DFT results

When a substitutional iodine impurity at the chlorine site (I_Cl) in H6AlO4Cl (No. 15) (1 of 4 replaced) is calculated with MACE-MPA-0 (machine-learned potential), the energy of substitution is 1.14 eV.

When In2AlAs2Sb (No. 44) is calculated with LDA, the ΔH_f is -0.19 eV/atom.

We ran r2SCAN+rVV10 on the (10-10) surface plane of FePd (No. 194) (thickness t = 7.0 Å) and found that its net magnetic moment μ is 1.69 μB per atom.

When PtNiAl2 (No. 139) is calculated with r²SCAN, the ΔH_f is -0.85 eV/atom.

We ran PBE+D3(BJ) on TiSnS4 (No. 10) and found that its density of states N(E) averaged over approximately E_F ± 0.2 eV is 0.161 states/eV per atom.

We ran LDA on a neutral missing aluminum atom (V_Al) (6-fold site) in theta-Al2O3 (periodic cell with 30 atoms) and found that its cell spin magnetic moment is 3 Bohr magnetons and its maximum site-projected spin moment is 0.514 Bohr magnetons.

When V5CrSi2 (No. 115) is calculated with r²SCAN, the atomic volume is 12.5 Å3/atom.

When the (10-10) surface plane of wurtzite AlP (thickness t = 13.4 Å) is calculated with optB88-vdW, the conduction band minimum below the vacuum level is 4.11 eV.

When W4CrN5 (No. 38) is calculated with r²SCAN, the density of states N(E) averaged over approximately E_F ± 0.4 eV is 0.586 states/eV per atom.

We ran GGA-PBEsol on ordered In0.5Ga0.5As0.75Sb0.25 (No. 160) (remark: without LO-TO splitting) and found that its top zone-centre optical mode is 251 cm^-1.

We ran MACE-MPA-0 (machine-learned potential) on YZrCo6B4 (No. 191) and found that its ΔH_f is -0.51 eV/atom.

When neutral oxygen at an interstitial site (O_i) in ordered Hf0.5Zr0.5SnS2Se2 (No. 156) (periodic cell with 36 atoms) is calculated with HSE06@PBE, the calculated largest gap near E_F is 1.237 eV and the calculated occupied-unoccupied gap is 1.237 eV.